Compound  Space group  System  Functional  Remark  Result
Si₇C  P4̄3m  uniaxial [001] strain of +2%  GFN1-xTB (tight binding)  -  cell volume per atom 19.0 Å³/atom
intermetallic TaRu₂Ag  Fm3̄m  -  MACE-MPA-0 (machine-learned potential)  without LO-TO splitting  maximum zone-center phonon frequency (no LO-TO splitting) 185 cm^-1